Calculated properties

PBEsol gives Bi2LaO9Sc3 (Cm) a m_e* of 0.92 mₑ.
N12 predicts that CdMg4O5 (I-4) has a m_e* of 0.35 mₑ.
r²SCAN+D3(BJ)-ATM predicts that a nanosheet of Ga4In2S3Te3 (Cm) (number of layers: 2) has a m_e* of 0.28 mₑ.
BEEF-vdW gives GaIn2N5Sc2 (Immm) a m_e* of 0.14 mₑ.